Simulation summary

Ba₄Zn₂PNAs₂ (space group #6), ε_biax = -1% in the (001) plane by HSE06 => calculated band-gap energy 1.12 eV